r²SCAN predicts that Rh8B (Fm-3m) has a calculated bandgap of 0.00 eV.

HSE gives NaBaBO3 (C2/m) a calculated bandgap of 5.53 eV.

r²SCAN gives orthorhombic K2V2Br5F (Pmn2_1) a calculated bandgap of 2.36 eV.

HSE gives orthorhombic CsVTeO6 (Imma) a calculated bandgap of 2.87 eV.

r²SCAN gives hexagonal CsLaO2 (P6_3/mmc) a calculated bandgap of 3.36 eV.

an optimally tuned hybrid with spin-orbit coupling gives rhombohedral NaLiGeF6 (R3) a calculated bandgap of 12.76 eV.

r²SCAN gives orthorhombic MnB4 (Pnnm) a calculated bandgap of 0.00 eV.

an optimally tuned hybrid with spin-orbit coupling gives KAlTe2 (I-42d) a calculated bandgap of 3.69 eV.

r²SCAN predicts that orthorhombic VFeB2 (Pmc2_1) has a calculated bandgap of 0.00 eV.

r2SCAN+rVV10 gives orthorhombic BaNi3ZnSi4 (Cmcm) (spin polarisation off) a calculated bandgap of 0.00 eV.

HSE predicts that tetragonal LiHg2InTe4 (I-42m) has a calculated bandgap of 1.20 eV.

HSEsol predicts that rhombohedral CsRb2Ag3P2 (R-3m) has a calculated bandgap of 1.92 eV.

r²SCAN gives cubic Ni3PtH (Pm-3m) a calculated bandgap of 0.00 eV.

r2SCAN+rVV10 gives orthorhombic FeO (Pnma) a calculated bandgap of 0.00 eV.

HSE gives orthorhombic Sn3Br2Cl4 (Amm2) a calculated bandgap of 3.38 eV.

r2SCAN+rVV10 predicts that CdTe has a calculated bandgap of 1.17 eV. As measured, CdTe (F-43m) has a band gap of 1.5 eV (sphalerite, at Γ).